DFT results

| crystal | system | method | remark | configuration-coordinate difference ΔQ between the q = +2 and q = +1 equilibrium geometries [amu^½ Å] | maximum ionic displacement between the +2 and +1 charge states [Å] |
|---|---|---|---|---|---|
| diamond (C) | substitutional O (O$_{\mathrm{C}}$), μ$_{tot}$(q = +2) = 0 μB, μ$_{tot}$(q = +1) = 1 μB | r²SCAN | one charge would lose its carrier to a band | 1.36 | 0.25 |